- low-density amorphous InGaZnO4 (5.24 g/cm³), O atom (neighbours Ga at 1.89 Å (which has 4 O), Ga at 2.00 Å (3 O), In at 2.16 Å (5 O); 2.86 Å from the defect) at an O vacancy (charge 0; the missing O was bonded to 1 Ga and 2 Zn; nearest metals Ga at 1.4 Å, Zn at 1.6 Å, Zn at 2.4 Å, Zn at 3.2 Å and In at 3.5 Å): LAK on r2SCAN geometries (remark: such values missed their lab check; a learned potential made the glass; the sign means little, as η is near 1) ¹⁷O quadrupole coupling C_Q (eQV_zz/h) 5.73 MHz, ηQ 0.93